First-principles data

ordered W<sub>0.75</sub>Mo<sub>0.25</sub>Se<sub>2</sub> in P-6m2, bismuth substituting for selenium (Bi<sub>Se</sub>) | r²SCAN+rVV10, against HSE06's band edges | energy of the defect's acceptor level (E<sub>VBM</sub> = 0): 0.20 eV | distance of the deepest charge transition level from the closer band edge: 0.20 eV